{"compound": "orthorhombic ordered Zr₀.₅Ti₀.₅O₂(100) slab", "space_group": "Pmma", "system": "3.9 Å thick film", "method": "DFT (PBE)", "surface energy [J/m²]": 0.64}
{"compound": "monoclinic InGaPAs(010) slab", "space_group": "Pm", "system": "18.3 Å thick film", "method": "DFT (PBE)", "remark": "doubtful: it includes the strain energy of another functional's geometry", "surface energy [J/m²]": 0.56}
{"compound": "trigonal SnGe₂SeTe₂", "space_group": "P3m1", "method": "PET-OMAD-S (machine-learned potential)", "remark": "without LO-TO splitting", "top optical phonon [cm⁻¹]": 173}
{"compound": "triclinic MgCdZnO₃", "space_group": "P1", "system": "N at the O position (next to 1 Cd and 3 Mg), 1/12 substitution", "method": "HSEsol", "calculated gap between filled and empty levels [eV]": 1.551, "net spin moment of the cell [μB]": 1, "largest spin moment on one atom [μB]": 0.512}
{"compound": "monoclinic TiSnS₄", "space_group": "P2/m", "system": "ultrathin sheet, 1 layer thick", "method": "PBE+D3(BJ)", "ionization potential [eV]": 6.33}
{"compound": "cubic Sn₃PbS₄", "space_group": "Pm3̄m", "method": "DFT (r2SCAN)", "bulk modulus [GPa]": 59}
{"compound": "monoclinic NiAl₅", "space_group": "P2/m", "method": "r2SCAN+rVV10", "calculated band gap [eV]": 0.00}
{"compound": "1T-iridium ditelluride", "system": "ultrathin sheet, 3 layers thick", "method": "PBE+D3(BJ)", "mean distance to the nearest neighbour [Å]": 2.657, "height between the outermost atoms [Å]": 13.53, "mean spacing of the layers [Å]": 5.349}
{"compound": "trigonal In₆As₅Sb", "space_group": "P3m1", "system": "Ge at the As position (site 1 of 5), 1/15 substitution", "method": "DFT (r2SCAN)", "substitution energy [eV]": 1.34}
{"compound": "trigonal YSc₅N₆", "space_group": "P3̄m1", "method": "DFT (r2SCAN)", "lattice constant a [Å]": 3.236, "lattice constant c [Å]": 15.86}
{"compound": "1T-niobium disulphide", "space_group": "P3̄m1", "system": "neutral interstitial S, +1% biaxial strain in the (0001) plane, 27-atom supercell", "method": "PBE+D3(BJ)", "density of states within about 0.4 eV of the Fermi level [states/eV per atom]": 0.374}
{"compound": "ScSb₃Se₂Te₄", "system": "ultrathin sheet", "method": "DFT (r2SCAN)", "remark": "doubtful", "electron affinity [eV]": 3.96}